Simulation summary

PtIrRhTa (Pmmm, no. 47) was studied in r2SCAN, where its 5d orbital population per Pt atom (occupied states) equals 8.8 and its occupied Pt 5d band center relative to the Fermi level equals -4.52 eV.
filled skutterudite Co4SrSb12 was studied in r2SCAN, where its 3d orbital population per Co atom (occupied states) equals 8.0, its occupied Co 3d band center relative to the Fermi level equals -2.15 eV, its 5s orbital population per Sb atom (occupied states) equals 1.7, its occupied Sb 5s band center relative to the Fermi level equals -9.82 eV, its 5p orbital population per Sb atom (occupied states) equals 3.4 and its occupied Sb 5p band center relative to the Fermi level equals -3.68 eV.
Within r2SCAN, IrGe4 (Ccce, no. 68) is found to have a 5d orbital population per Ir atom (occupied states) of 8.0, an occupied Ir 5d band center relative to the Fermi level of -3.27 eV, a 4s orbital population per Ge atom (occupied states) of 1.5, an occupied Ge 4s band center relative to the Fermi level of -8.17 eV, a 4p orbital population per Ge atom (occupied states) of 2.5 and an occupied Ge 4p band center relative to the Fermi level of -3.82 eV.
Ta3SeIBr6 (P3m1, no. 156) was studied in r2SCAN+rVV10, where its 4p orbital population per Br atom (occupied states) equals 5.2 and its occupied Br 4p band center relative to the valence band maximum equals -3.96 eV.
Within r2SCAN, Mo2AgAcO8 (P-3m1, no. 164) is found to have a 4d orbital population per Ag atom (occupied states) of 9.9, an occupied Ag 4d band center relative to the valence band maximum of -1.02 eV, a 6d orbital population per Ac atom (occupied states) of 1.0, an occupied Ac 6d band center relative to the valence band maximum of -3.35 eV, a 5f orbital population per Ac atom (occupied states) of 0.4 and an occupied Ac 5f band center relative to the valence band maximum of -2.56 eV.
La2Mg2Ni15 (R-3m) was studied in r2SCAN, where its 5d orbital population per La atom (occupied states) equals 2.6, its occupied La 5d band center relative to the Fermi level equals -2.85 eV, its 4f orbital population per La atom (occupied states) equals 0.3, its occupied La 4f band center relative to the Fermi level equals -1.82 eV, its 3d orbital population per Ni atom (occupied states) equals 8.9 and its occupied Ni 3d band center relative to the Fermi level equals -1.94 eV.
Within r2SCAN, Au3RbCs2 (P4/mmm, no. 123) is found to have a 5p orbital population per Cs atom (occupied states) of 6.0, an occupied Cs 5p band center relative to the valence band maximum of -8.89 eV, a 4p orbital population per Rb atom (occupied states) of 6.0, an occupied Rb 4p band center relative to the valence band maximum of -11.30 eV, a 5d orbital population per Au atom (occupied states) of 9.9 and an occupied Au 5d band center relative to the valence band maximum of -2.46 eV.
BiSr3O6 (R-3, no. 148) was studied in r2SCAN, where its 6s orbital population per Bi atom (occupied states) equals 1.0, its occupied Bi 6s band center relative to the Fermi level equals -7.86 eV, its 6p orbital population per Bi atom (occupied states) equals 1.1, its occupied Bi 6p band center relative to the Fermi level equals -3.19 eV, its 2p orbital population per O atom (occupied states) equals 5.1 and its occupied O 2p band center relative to the Fermi level equals -1.20 eV.